DFT results

Formula & Space group & Case & Method & Remark & Effective activation energy for Rh vacancy-mediated diffusion at 300 °C (formation + migration) [eV] & Effective activation energy for Si vacancy-mediated diffusion at 300 °C (formation + migration) [eV] & Effective activation energy for diffusion via the Rh antisite-vacancy pair at 300 °C (formation + migration) [eV] & Apparent activation energy for interstitial-mediated diffusion at 300 °C, Rh interstitial, formation plus migration [eV] & Apparent activation energy for interstitial-mediated diffusion at 300 °C, Si interstitial, formation plus migration [eV] \\
\hline
RhSi & No. 198 & off-stoichiometric, +0.2 at.% Rh & r²SCAN + dilute-defect thermodynamics & this method missed its lab check on diffusion in compounds & 5.01 & 0.77 & 0.75 & 4.23 & 6.69 \\